Simulation summary

r2SCAN predicts that Sr2NF [R-3m] has a ρ_calc of 4.59 g cm⁻³, an energy above the convex hull of competing phases of -56 meV/atom and a crystal binding energy relative to isolated atoms of 4.39 eV per atom.